## bare anatase TiO2(101), Si atom (in Cl2HSi; bonded to H and 2 Cl, and to O of the surface) of reacted SiHCl3 (split into Cl2HSi (on O and Ti) and Cl (on Ti)), coverage 0.86 per nm²
r²SCAN ΔSCF on r²SCAN+rVV10 geometries results
remark: its lab check passed, but had no case like this; other products may be lower
core-level Si 2p3/2 binding energy (from the vacuum level of the adsorbate-free surface, calibrated to one measured line): 108.20 eV

## Br-terminated Si(100)-(2×1) (one Br per dimer atom), surface Si atom (bonded to 3 Si, and to C of the adsorbate; 2.0 Å below the adsorbate-free surface's top heavy atom) beside reacted AlMe2Cl (split into CH3AlBrCl (with Br from the slab, with no bond to the surface) and CH3 (on Si)), surface coverage 0.85 nm⁻²
r²SCAN ΔSCF on r²SCAN+rVV10 geometries results
remark: its lab check passed, but had no case like this; other products may be lower
core-level Si 2p3/2 binding energy (from the vacuum level of the adsorbate-free surface, calibrated to one measured line): 104.77 eV
core-level Si 2p3/2 binding-energy shift (relative to the substrate's own line): 0.09 eV
initial-state part of the Si 2p3/2 shift (relative to the substrate's own line): -0.15 eV
final-state (screening) part of the Si 2p3/2 shift (relative to the substrate's own line): 0.24 eV

## fluorinated m-HfO2(001) with 7.6 bridging F/nm², Si atom (in H6NSi2; bonded to 3 H and N; one of 2 alike) of reacted trisilylamine (split into H6NSi2 (on Hf) and SiH3 (on O)), surface coverage 0.95 nm⁻²
PBEsol ΔSCF on r²SCAN+rVV10 geometries results
remark: its lab check passed, but had no case like this; one of several forms of this termination; the surface is metastable, as it has a lower form; other products may be lower
core-level Si 2p3/2 binding energy (from the vacuum level of the adsorbate-free surface, calibrated to one measured line): 106.15 eV

## bare Mo(110), Si atom (bonded to 2 H and 2 N, and to 2 Mo of the surface) of intact adsorbed SiH2(NMe2)2, coverage 0.89 per nm²
RPBE ΔSCF on r²SCAN+rVV10 geometries results
remark: its lab check passed, but had no case like this
core-level Si 2p3/2 binding energy (from the Fermi level, calibrated to one measured line): 100.57 eV

## β-Si3N4 (0001) surface without adsorbates, Si atom (in Cl3Si; bonded to 3 Cl, and to Si of the surface) of the adsorbed product of the step SiCl3* → SiCl2* + Cl* (earlier: Si2Cl6 dissociates at its bond to SiCl3; SiCl3 = trichlorosilyl), surface coverage 0.67 nm⁻²
PBEsol ΔSCF on r²SCAN+rVV10 geometries results
remark: its lab check passed, but had no case like this; the surface is metastable, as it has a lower form; the product may have lower forms
core-level Si 2p3/2 binding energy (from the vacuum level of the adsorbate-free surface, calibrated to one measured line): 107.49 eV
core-level Si 2p3/2 binding-energy shift (relative to the substrate's own line): 0.76 eV

## bare monoclinic-phase ZrO2 (-111) substrate, Si atom (bonded to 3 H and N, and to O of the surface) of intact adsorbed SiH3(NiPr2), surface coverage 0.75 nm⁻²
HSE06 ΔSCF on r²SCAN+rVV10 geometries results
remark: its lab check passed, but had no case like this
core-level Si 2p3/2 binding energy (from the vacuum level of the adsorbate-free surface, calibrated to one measured line): 105.97 eV

## bare Si0.5Ge0.5(100), with buckled dimers (p(2×2)), surface Si atom (bonded to Si and 2 Ge, and to O of the adsorbate; 4.2 Å below the adsorbate-free surface's top heavy atom) beside reacted RuO4 (split into ORu (on Ge and Si), 2 × O (on Ge and Si) and O (on Si)), coverage 0.82 per nm²
PBEsol ΔSCF on r²SCAN+rVV10 geometries results
remark: its lab check passed, but had no case like this; one random arrangement of the alloy; other products may be lower
core-level Si 2p3/2 binding energy (from the vacuum level of the adsorbate-free surface, calibrated to one measured line): 105.03 eV
core-level Si 2p3/2 binding-energy shift (relative to the substrate's own line): 0.74 eV

## bare AlN(10-10), Si atom (in Cl3Si; bonded to 3 Cl, and to Al of the surface) of the adsorbed product of the step Si2Cl6 → SiCl3* + SiCl3* (SiCl3 = trichlorosilyl), coverage 1.08 per nm²
HSE06 ΔSCF on r²SCAN+rVV10 geometries results
remark: its lab check passed, but had no case like this; the product may have lower forms
core-level Si 2p3/2 binding energy (from the vacuum level of the adsorbate-free surface, calibrated to one measured line): 107.32 eV

## OH-terminated amorphous Al2O3 (7.2 OH nm⁻²), Si atom (in a molecule with no bond to the surface; bonded to N and 3 C) of intact adsorbed SiMe3(NEt2), surface coverage 0.90 nm⁻²
r²SCAN ΔSCF on r²SCAN+rVV10 geometries results
remark: its lab check passed, but had no case like this; one small patch, and a learned potential made the glass; the surface is metastable, as it has a lower form
core-level Si 2p3/2 binding energy (from the vacuum level of the adsorbate-free surface, calibrated to one measured line): 105.68 eV

## bare 4H-SiC(11-20), surface Si atom (bonded to 3 C, and to C of the adsorbate; 0.1 Å below the adsorbate-free surface's top heavy atom) beside intact adsorbed acetylacetone (enol), coverage 0.93 per nm²
r²SCAN ΔSCF on r²SCAN+rVV10 geometries results
remark: at best metastable, as a reacted form is lower
core-level Si 2p3/2 binding energy (from the vacuum level of the adsorbate-free surface, calibrated to one measured line): 105.15 eV
core-level Si 2p3/2 binding-energy shift (relative to the substrate's own line): -0.39 eV
initial-state part of the Si 2p3/2 shift (relative to the substrate's own line): -0.52 eV
final-state (screening) part of the Si 2p3/2 shift (relative to the substrate's own line): 0.13 eV

## α-cristobalite SiO2(101) surface with 4.9 single silanol groups per nm², Si atom (in C6H18SbSi2Zn; bonded to 3 C and Sb; one of 2 alike) of the adsorbed product of the step O-ZnCl* + Sb(SiMe3)3 → O-Zn(Sb(SiMe3)2)* + SiMe3Cl (earlier: ZnCl2 binds at O-H and loses Cl as HCl), surface coverage 0.61 nm⁻²
PBEsol ΔSCF on r²SCAN+rVV10 geometries results
remark: its lab check passed, but had no case like this; the product may have lower forms; less sure, as electrons probably drifted into a level that the hole pulls down
core-level Si 2p3/2 binding energy (from the vacuum level of the adsorbate-free surface, calibrated to one measured line): 105.52 eV
core-level Si 2p3/2 binding-energy shift (relative to the substrate's own line): -2.88 eV

## bare Pt(111), Si atom (in SiH3; bonded to 3 H, and to Pt of the surface) of the adsorbed product of the step SiH4 → SiH3* + H*, coverage 0.94 per nm²
RPBE ΔSCF on r²SCAN+rVV10 geometries results
remark: its lab check passed, but had no case like this; the program warned about the relaxation's electronic state; the product may have lower forms
core-level Si 2p3/2 binding energy (from the Fermi level, calibrated to one measured line): 99.08 eV